Calculated properties

[r2SCAN] V4C3S (No. 194): electrons per atom (filled shells, V 3d) = 3.8, band centre from the Fermi level (filled shells, V 3d) = -3.42 eV, electrons per atom (filled shells, C 2p) = 3.3, band centre from the Fermi level (filled shells, C 2p) = -4.58 eV, electrons per atom (filled shells, S 3p) = 4.6, band centre from the Fermi level (filled shells, S 3p) = -5.64 eV
[r2SCAN] PdPt4Zn2 (R-3m): electrons per atom (filled shells, Pd 4d) = 9.4, band centre from the Fermi level (filled shells, Pd 4d) = -2.31 eV, electrons per atom (filled shells, Pt 5d) = 9.1, band centre from the Fermi level (filled shells, Pt 5d) = -3.32 eV, electrons per atom (filled shells, Zn 3d) = 10, band centre from the Fermi level (filled shells, Zn 3d) = -7.50 eV
[r2SCAN] BaPdGa (No. 12): electrons per atom (filled shells, Ga 4p) = 2.5, band centre from the Fermi level (filled shells, Ga 4p) = -1.78 eV
[r2SCAN] Zn11Sn (No. 141): electrons per atom (filled shells, Zn 3d) = 10, band centre from the Fermi level (filled shells, Zn 3d) = -7.91 eV, electrons per atom (filled shells, Sn 5s) = 2.0, band centre from the Fermi level (filled shells, Sn 5s) = -7.04 eV, electrons per atom (filled shells, Sn 5p) = 3.1, band centre from the Fermi level (filled shells, Sn 5p) = -3.66 eV
[r2SCAN+rVV10] Na3AgBr4 (No. 221): electrons per atom (filled shells, Ag 4d) = 9.9, band centre from the valence band top (filled shells, Ag 4d) = -2.44 eV, electrons per atom (filled shells, Br 4p) = 5.7, band centre from the valence band top (filled shells, Br 4p) = -2.51 eV
[r2SCAN] Zn(OH)F (No. 62): electrons per atom (filled shells, Zn 3d) = 10, band centre from the valence band top (filled shells, Zn 3d) = -3.87 eV, electrons per atom (filled shells, O 2p) = 5.3, band centre from the valence band top (filled shells, O 2p) = -3.15 eV, electrons per atom (filled shells, H 1s) = 0.3, band centre from the valence band top (filled shells, H 1s) = -6.13 eV
[r2SCAN] ordered NiGa0.8Al0.2 (No. 123): electrons per atom (filled shells, Al 3p) = 2.4, band centre from the Fermi level (filled shells, Al 3p) = -4.67 eV
[r2SCAN] La3Zn3Al2 (No. 63): electrons per atom (filled shells, La 5d) = 2.5, band centre from the Fermi level (filled shells, La 5d) = -1.68 eV, electrons per atom (filled shells, La 4f) = 0.1, band centre from the Fermi level (filled shells, La 4f) = -1.10 eV, electrons per atom (filled shells, Zn 3d) = 9.9, band centre from the Fermi level (filled shells, Zn 3d) = -7.18 eV
[r2SCAN+U] CaCoF5 (No. 8): electrons per atom (filled shells, Co 3d) = 6.6, band centre from the valence band top (filled shells, Co 3d) = -4.20 eV, electrons per atom (filled shells, F 2p) = 5.7, band centre from the valence band top (filled shells, F 2p) = -2.03 eV
[r2SCAN] Dy2Fe3Si5 (No. 128): electrons per atom (filled shells, Dy 5d) = 2.5, band centre from the Fermi level (filled shells, Dy 5d) = -3.15 eV, electrons per atom (filled shells, Fe 3d) = 7.1, band centre from the Fermi level (filled shells, Fe 3d) = -1.92 eV, electrons per atom (filled shells, Si 3p) = 2.8, band centre from the Fermi level (filled shells, Si 3p) = -4.02 eV
[r2SCAN] Ca2NiRhSn2 (No. 26): electrons per atom (filled shells, Ni 3d) = 9.0, band centre from the Fermi level (filled shells, Ni 3d) = -1.48 eV, electrons per atom (filled shells, Rh 4d) = 8.7, band centre from the Fermi level (filled shells, Rh 4d) = -2.06 eV, electrons per atom (filled shells, Sn 5s) = 1.6, band centre from the Fermi level (filled shells, Sn 5s) = -7.61 eV
[r2SCAN+rVV10] C14H12Cl2Cu2N6 (C2/c): electrons per atom (filled shells, H 1s) = 0.6, band centre from the valence band top (filled shells, H 1s) = -6.98 eV, electrons per atom (filled shells, Cl 3p) = 5.7, band centre from the valence band top (filled shells, Cl 3p) = -3.20 eV
[r2SCAN+rVV10] Rb3NaNp3S8 (No. 166): electrons per atom (filled shells, Rb 4p) = 6.0, band centre from the valence band top (filled shells, Rb 4p) = -10.73 eV, electrons per atom (filled shells, Np 6d) = 2.3, electrons per atom (filled shells, Np 5f) = 3.9, band centre from the valence band top (filled shells, Np 5f) = -0.72 eV, electrons per atom (filled shells, S 3p) = 4.7
[r2SCAN] Hf2Ti3Sn (Fmmm): electrons per atom (filled shells, Hf 5d) = 3.1, band centre from the Fermi level (filled shells, Hf 5d) = -1.77 eV, electrons per atom (filled shells, Ti 3d) = 2.9, band centre from the Fermi level (filled shells, Ti 3d) = -1.27 eV, electrons per atom (filled shells, Sn 5s) = 1.3, band centre from the Fermi level (filled shells, Sn 5s) = -8.34 eV
[r2SCAN+rVV10] In2Se (No. 194): electrons per atom (filled shells, In 5s) = 1.4, band centre from the Fermi level (filled shells, In 5s) = -5.04 eV, electrons per atom (filled shells, In 5p) = 1.5, electrons per atom (filled shells, Se 4p) = 4.4, band centre from the Fermi level (filled shells, Se 4p) = -3.92 eV
[r2SCAN] Sr2PdZn2 (No. 12): electrons per atom (filled shells, Pd 4d) = 9.7, band centre from the Fermi level (filled shells, Pd 4d) = -3.03 eV, electrons per atom (filled shells, Zn 3d) = 10, band centre from the Fermi level (filled shells, Zn 3d) = -7.36 eV
[r2SCAN] Ca3ZrSi2O9 (No. 14): electrons per atom (filled shells, Zr 4d) = 1.8, band centre from the valence band top (filled shells, Zr 4d) = -2.69 eV, electrons per atom (filled shells, Si 3p) = 0.9, band centre from the valence band top (filled shells, Si 3p) = -3.76 eV, electrons per atom (filled shells, O 2p) = 5.2, band centre from the valence band top (filled shells, O 2p) = -2.00 eV
[r2SCAN] NiRh3B2 (No. 72): electrons per atom (filled shells, Ni 3d) = 8.8, band centre from the Fermi level (filled shells, Ni 3d) = -1.76 eV, electrons per atom (filled shells, Rh 4d) = 8.2, band centre from the Fermi level (filled shells, Rh 4d) = -3.20 eV, electrons per atom (filled shells, B 2p) = 2.4, band centre from the Fermi level (filled shells, B 2p) = -4.61 eV
[r2SCAN+rVV10] CsK2ScCl6 (No. 146): electrons per atom (filled shells, Cs 5p) = 6.0, band centre from the valence band top (filled shells, Cs 5p) = -5.93 eV, electrons per atom (filled shells, K 3p) = 6.0, band centre from the valence band top (filled shells, K 3p) = -11.10 eV, electrons per atom (filled shells, Sc 3d) = 1.5, electrons per atom (filled shells, Cl 3p) = 5.6
[r2SCAN] Mg2VNi3Bi3 (No. 9): electrons per atom (filled shells, V 3d) = 3.8, band centre from the valence band top (filled shells, V 3d) = -1.84 eV, electrons per atom (filled shells, Ni 3d) = 9.0, band centre from the valence band top (filled shells, Ni 3d) = -2.03 eV, electrons per atom (filled shells, Bi 6s) = 1.8, band centre from the valence band top (filled shells, Bi 6s) = -11.66 eV
[r2SCAN] MnNi15Sb4 (No. 123): electrons per atom (filled shells, Sb 5p) = 3.6, band centre from the Fermi level (filled shells, Sb 5p) = -5.51 eV
[r2SCAN] HfCoBC (No. 129): electrons per atom (filled shells, Hf 5d) = 2.7, electrons per atom (filled shells, Co 3d) = 7.8, band centre from the Fermi level (filled shells, Co 3d) = -2.01 eV, electrons per atom (filled shells, B 2p) = 2.6, band centre from the Fermi level (filled shells, B 2p) = -4.76 eV, electrons per atom (filled shells, C 2p) = 3.4
[r2SCAN] NdNiSi2 (Cmcm): electrons per atom (filled shells, Nd 5d) = 2.4, band centre from the Fermi level (filled shells, Nd 5d) = -2.75 eV, electrons per atom (filled shells, Ni 3d) = 8.9, band centre from the Fermi level (filled shells, Ni 3d) = -2.49 eV, electrons per atom (filled shells, Si 3p) = 2.9, band centre from the Fermi level (filled shells, Si 3p) = -3.42 eV
[r2SCAN+rVV10] Ba6Bi2SbI3 (No. 12): electrons per atom (filled shells, Sb 5s) = 1.8, band centre from the valence band top (filled shells, Sb 5s) = -7.35 eV, electrons per atom (filled shells, Sb 5p) = 5.0, band centre from the valence band top (filled shells, Sb 5p) = -0.55 eV, electrons per atom (filled shells, I 5p) = 5.7, band centre from the valence band top (filled shells, I 5p) = -3.82 eV
[r2SCAN+rVV10] Tl3Ac2PuS6 (No. 12): electrons per atom (filled shells, Pu 6d) = 2.0, electrons per atom (filled shells, Pu 5f) = 5.3, band centre from the valence band top (filled shells, Pu 5f) = -0.58 eV, electrons per atom (filled shells, S 3p) = 4.6, band centre from the valence band top (filled shells, S 3p) = -2.60 eV
[r2SCAN] Rb2UTe3O12 (No. 166): electrons per atom (filled shells, Te 5s) = 0.8, band centre from the Fermi level (filled shells, Te 5s) = -11.16 eV, electrons per atom (filled shells, Te 5p) = 1.2, band centre from the Fermi level (filled shells, Te 5p) = -7.84 eV, electrons per atom (filled shells, O 2p) = 4.8, band centre from the Fermi level (filled shells, O 2p) = -4.62 eV
[r2SCAN+U+rVV10] Cs4CuSb2Br12 (No. 12): electrons per atom (filled shells, Sb 5p) = 2.2, electrons per atom (filled shells, Br 4p) = 5.5, band centre from the Fermi level (filled shells, Br 4p) = -2.43 eV
[r2SCAN] FrHS2O7 (P-1): electrons per atom (filled shells, H 1s) = 0.4, band centre from the valence band top (filled shells, H 1s) = -8.74 eV, electrons per atom (filled shells, S 3p) = 1.4, band centre from the valence band top (filled shells, S 3p) = -6.37 eV, electrons per atom (filled shells, O 2p) = 4.8, band centre from the valence band top (filled shells, O 2p) = -2.91 eV
[r2SCAN] NaIn(BF4)2 (P-3): electrons per atom (filled shells, F 2p) = 5.5, band centre from the valence band top (filled shells, F 2p) = -4.25 eV
[r2SCAN] LaCu7O12 (No. 204): electrons per atom (filled shells, La 5d) = 1.1, band centre from the valence band top (filled shells, La 5d) = -3.42 eV, electrons per atom (filled shells, La 4f) = 0.2, band centre from the valence band top (filled shells, La 4f) = -2.20 eV, electrons per atom (filled shells, Cu 3d) = 9.0, band centre from the valence band top (filled shells, Cu 3d) = -3.35 eV
[r2SCAN+rVV10] C13H17NOS (P-1): electrons per atom (filled shells, C 2p) = 2.8, band centre from the valence band top (filled shells, C 2p) = -5.28 eV, electrons per atom (filled shells, H 1s) = 0.7, band centre from the valence band top (filled shells, H 1s) = -5.67 eV, electrons per atom (filled shells, O 2p) = 4.3, band centre from the valence band top (filled shells, O 2p) = -4.11 eV
[r2SCAN] ScCoBi (F-43m): electrons per atom (filled shells, Sc 3d) = 1.9, band centre from the Fermi level (filled shells, Sc 3d) = -1.77 eV, electrons per atom (filled shells, Co 3d) = 8.0, band centre from the Fermi level (filled shells, Co 3d) = -1.66 eV, electrons per atom (filled shells, Bi 6s) = 1.7, band centre from the Fermi level (filled shells, Bi 6s) = -11.47 eV